formula & space group & system & method & theoretical smallest direct gap [eV] \\
\hline
Ca2Cu2PAs & P-6m2 & (11-20) slab, 4.1 Å film & HSE06 & 1.665 \\